First-principles data

RuPt$_{4}$ (I4/mmm) / PW91 / density of states within about 0.4 eV of the Fermi level: 1.279 states/eV per atom
hcp Fe (P63/mmc), W substituting for Fe, 4.17% W / r2SCAN+rVV10 (remark: doubtful) / density of states within about 0.4 eV of the Fermi level: 1.231 states/eV per atom
Ni2Si (Fmmm) / DFT (r2SCAN) / density of states within about 0.4 eV of the Fermi level: 0.452 states/eV per atom
HfZr$_{2}$CN$_{2}$ (Immm), neutral vacant nitrogen site, 30-atom supercell / DFT (r2SCAN) / density of states within about 0.4 eV of the Fermi level: 0.258 states/eV per atom
Pb2HfNbO6 (P4/mmm) / TPSS (remark: doubtful) / density of states within about 0.4 eV of the Fermi level: 0.293 states/eV per atom
LiTiO2 (I41/amd), neutral C interstitial, 32-atom cell / RPBE / density of states within about 0.4 eV of the Fermi level: 0.294 states/eV per atom
LiGa3 (Pm-3m), Zr substituting for Li, 1 in 8 / DFT (LDA) / density of states within about 0.4 eV of the Fermi level: 0.356 states/eV per atom
Pb3Si3N8 (C2), S substituting for N (site 1 of 4), 12.5% S / r2SCAN+D3(BJ) / density of states within about 0.4 eV of the Fermi level: 0.182 states/eV per atom
simple cubic germanium / GFN1-xTB (tight binding) / density of states within about 0.4 eV of the Fermi level: 0.487 states/eV per atom
tetragonal WSi2 (I4/mmm), Re substituting for W, 1 in 9 / DFT-PBEsol / density of states within about 0.4 eV of the Fermi level: 0.150 states/eV per atom
Ti2HfCN2 (Imm2), Mo substituting for Ti (site 1 of 2), 1 in 10 / DFT (r2SCAN) / density of states within about 0.4 eV of the Fermi level: 0.322 states/eV per atom
CuGaS$_{2}$ (copper thiogallate) (Pmn2$_{1}$), substitutional germanium on the gallium site, doped with 12.5% germanium / DFT-PBEsol (remark: doubtful) / density of states within about 0.4 eV of the Fermi level: 0.139 states/eV per atom